First-principles data

| compound | symmetry | case | theory | remark | result |
|---|---|---|---|---|---|
| La<sub>2</sub>Si<sub>2</sub>O<sub>7</sub> in non-crystalline form | - | reaction Si-O + H2S → Si-SH + H-O of one molecule with one Si-O bond, at one 1.61 Å bond of the attacked SiO4 unit, selected for low transition-state energy, the leaving O bound to 1 Si and 2 La at 99° and 109° from the bond | PBE0-D3(BJ) on r2SCAN+rVV10 geometries | barely checked against measurements; a learned potential made the glass; other bonds change too; probably about 0.2 eV too low, to judge by coupled cluster on molecules; the search is unsure in glasses with a metal; includes the molecule's move from another atom, where it may react more easily; the attacked bond doesn't fully break | E<sub>a</sub> (from the molecule's lowest state next to the bond) 0.52 eV |
| W_Hf near the a-HfO<sub>2</sub>/monolayer WS<sub>2</sub> interface | - | 2.2 Å from interface 1 in a-HfO<sub>2</sub>, coordinated by 7 O | TASK | one site in one model; a metastable level in HSE06; the defect moves or rebonds away from this site; the same calculation in HSE06 missed its lab check | E<sub>t</sub> − E<sub>V</sub> (0/-1, ML WS<sub>2</sub>) 1.77 eV |
| m-HfO<sub>2</sub> | - | complex of interstitial H and Y replacing Hf, spin state with total moment 0 μB for defect charge 0 and 1 μB for defect charge -1 | HSE06 hybrid DFT | one charge is never the lowest (negative U); such values missed their lab check | reorganization energy in charge state 0, from the optimized geometry of charge state -1 1.02 eV; Huang–Rhys factor on the q = 0 potential energy surface, starting from the q = -1 structure 26; effective vibrational energy ħΩ of the charge 0 state along the 0/-1 configuration coordinate 33 meV; effective vibrational energy ħΩ of the charge -1 state along the 0/-1 configuration coordinate 29 meV |
| 3-atom Sb cluster on β-Si<sub>3</sub>N<sub>4</sub>(10-10) with 4.5 NH<sub>2</sub> and 4.5 NH per nm² | - | lowest-energy isomer identified, without surface reaction | rev-vdW-DF2 | the same calculation in r2SCAN+rVV10 missed its lab check | E<sub>b</sub>/n relative to isolated adatoms (positive = attractive) 1.71 eV; binding energy per atom relative to free atoms (positive = bound) 2.28 eV |
| nitrogen vacancy near the interface of (0001)-oriented GaN with HfO<sub>2</sub> | - | 0.9 Å deep in GaN from interface 2, the N-polar (000-1) face of GaN in contact with HfO<sub>2</sub>, coordinated by 3 Ga and 1 Hf | TASK | one site in one model; the defect moves or rebonds away from this site; includes a wider rearrangement of the stack; the same calculation in HSE06 missed its lab check | Fermi level position above the GaN VBM where the stable charge state changes between +3 and -1 2.55 eV |
| nitrogen on the oxygen site with added hydrogen near the interface of a-HfO<sub>2</sub> on a-In<sub>3</sub>GaZn<sub>2</sub>O<sub>8</sub> | - | a-In<sub>3</sub>GaZn<sub>2</sub>O<sub>8</sub> side of interface 1, d = 0.5 Å | r2SCAN meta-GGA | one site in one model; includes a wider rearrangement of the stack; not checked against measurements | E<sub>bind</sub> (> 0 if bound) relative to interstitial H 6.3 Å into amorphous In<sub>3</sub>GaZn<sub>2</sub>O<sub>8</sub>, E<sub>F</sub> at mid-gap (a-In<sub>3</sub>GaZn<sub>2</sub>O<sub>8</sub>) 0.76 eV; binding energy relative to interstitial H 6.3 Å into amorphous In<sub>3</sub>GaZn<sub>2</sub>O<sub>8</sub>, bound positive, Fermi level at the amorphous In<sub>3</sub>GaZn<sub>2</sub>O<sub>8</sub> conduction band edge 1.44 eV |
| amorphous multicomponent oxide with In, Ga and Zn cations in a mole ratio of 1:3:2 | - | O atom (bonded to 2 Ga and 1 Zn; 2.81 Å from the defect) at an O vacancy with one H 3.9 Å away (charge -1; as H on metal; the missing O was bonded to 2 Ga and 1 Zn; the metals nearest to the vacant site are Zn at 1.2 Å, Ga at 1.8 Å, Ga at 2.2 Å, Zn at 3.1 Å and Zn at 3.6 Å) | r2SCAN meta-GGA | such values missed their lab check; a learned potential made the glass; metals trap two of the electrons, and in HSE06 such forms are almost never as stable as charge +1; includes a lasting rearrangement of the glass | ¹⁷O quadrupolar coupling constant C_Q 5.95 MHz; quadrupolar asymmetry parameter η<sub>Q</sub> 0.55 |
| loss of one H atom from adsorbed CH<sub>3</sub>CHCHC(CH<sub>3</sub>)O to the Co/Si-terminated CoSi<sub>2</sub>(110) surface, leaving CH<sub>3</sub>CCHC(CH<sub>3</sub>)O* and H* | - | - | optB88-vdW//rev-vdW-DF2 | not checked against measurements | reaction energy at infinite separation of the adsorbed species 0.22 eV |
| amorphous indium-gallium oxide (3:1 In:Ga) | - | O atom (bonded to 3 In; 2.81 Å from the defect) at interstitial H (charge +1; as a hydroxyl; nearest metals Ga at 2.4 Å, In at 2.6 Å, In at 2.7 Å, In at 2.9 Å and In at 3.1 Å) | r2SCAN meta-GGA | such values missed their lab check; a learned potential made the glass | ¹⁷O quadrupolar coupling constant C_Q 4.85 MHz; quadrupolar asymmetry parameter η<sub>Q</sub> 0.59 |
| dissociation of adsorbed CH<sub>3</sub>Cl into CH<sub>3</sub>* and Cl* on Al-terminated ZrAl<sub>3</sub>(110) (D0₂₃ structure) | - | - | RPBE//rev-vdW-DF2 | - | reaction barrier measured from the adsorbed reactant 0.35 eV; E<sub>TS</sub> relative to the gas-phase reactant 0.36 eV |
| Al(iPr-amd)(CH3)2 adsorbed on Co(0001) | - | iPr-amd: N,N'-diisopropylacetamidinate | detailed balance with unit sticking on optB88-vdW//rev-vdW-DF2 | the same calculation in rev-vdW-DF2 missed its lab check on binding energies; some starts fell apart, so it may be short-lived | base-10 logarithm of the desorption rate constant in s⁻¹ at 200 °C 5.2; base-10 logarithm of the desorption rate constant in s⁻¹ at 300 °C 7.5; base-10 logarithm of the desorption rate constant in s⁻¹ at 400 °C 9.1 |
| gaseous RuMeCl2 | - | name: dichloro(methyl)ruthenium | G0W0@ωB97X-D3(BJ)//ωB97X-D3(BJ) | not checked against measurements | negative of the energy of occupied level 19 relative to vacuum, counted from the highest, degenerate levels grouped 22.8 eV; negative of the energy of occupied level 20 relative to vacuum, counted from the highest, degenerate levels grouped 24.4 eV; negative of the energy of occupied level 21 relative to vacuum, counted from the highest, degenerate levels grouped 24.9 eV |
| the reaction Ru(tmm)(CO)3* → Ru(CO)3* + tmm* on Al-terminated RuAl(100) precovered with 16.1 H per nm² | - | 1.61 nm² cell, tmm: trimethylenemethane | RPBE//rev-vdW-DF2 | DFT didn't follow the whole path | reaction barrier measured from the adsorbed reactant 0.12 eV; E<sub>TS</sub> relative to the gas-phase reactant -0.22 eV |
| amorphous indium-zinc oxide (2:1 In:Zn) | - | O atom (bonded to 3 In and 1 Zn; 3.22 Å from the defect) at an O vacancy holding one H (charge +1; as H on metal; the missing O was bonded to 4 In; nearest metals In at 1.9 Å, In at 2.1 Å, In at 2.4 Å, In at 2.6 Å and In at 3.3 Å) | LAK on r2SCAN geometries | such values missed their lab check; a learned potential made the glass | ¹⁷O quadrupolar coupling constant C_Q 2.60 MHz |
| Ti | P63/mmc | Ru migration by the vacancy mechanism, on Ti's site, paired with a vacancy of Ti | optB86b-vdW on r2SCAN geometries | not checked against measurements | solute–vacancy binding energy (positive = attractive) 0.25 eV |
| orthorhombic NiSi | Pnma, No. 62 | defect pair formed by two off-centre C-on-Ni substitutionals, MnP-type structure, 96-site supercell, pair separation 3.23 Å, lattice-site separation 3.34 Å, 1 common host neighbor, each C coordinated to 4 Si and 1 Ni | RPBE on rescaled r2SCAN geometries | not checked against measurements; may include binding to the vacancy beside C; the interaction reaches far, so further shells and periodic images may matter | binding energy E<sub>b</sub> (positive values indicate an attractive interaction) -0.050 eV |